DFT results

[DD-PBE0 on HSE06 geometries] wurtzite AlN, Zr_Al–V_N, charge -1, spin 1/2, about Cs symmetry, nucleus: Al with 4 N at 1.87 to 1.90 Å, 3.32 Å from the atom with the most spin, mean of 2 alike: ²⁷Al quadrupolar coupling constant = 1.96 MHz, Voronoi atomic spin population ρ = 0.002 electrons
[RPBE on r²SCAN geometries] PtAl2 (Fm-3m), Zn on Al's site (remark: not checked against measurements): defect formation energy of dissolved Zn, chemical potentials fixed by bulk Zn and bulk Al = 0.76 eV
[r²SCAN] alpha-Al₂O₃ (#167), Oᵢ–Oᵢ, charge +2, C1 symmetry, local vibrational mode: the highest of 2, mainly a stretch of O-O: squared amplitude of the normalized mass-weighted eigenvector on one O atom at a distance of 1.34 Å from the defect O = 0.50, share of the mode's kinetic energy on the defect's O with the shorter distance to its nearest O = 0.48, tilt from c of the mode eigenvector on the defect O with the shorter nearest-O distance = 69 degrees
[DD-PBE0 on HSE06 geometries] ordered Hf₀.₅Zr₀.₅O₂ (#7), Ga_Hf–Y_Zr, polar orthorhombic phase, Hf and Zr in alternate (001) planes, charge -1, spin 1/2, about C1 symmetry, nucleus: Y with 8 O at 2.13 to 3.05 Å, part of the defect, 2.42 Å from the atom with the most spin (remark: this charge is never the stable one): Voronoi atomic spin population ρ = -0.003 electrons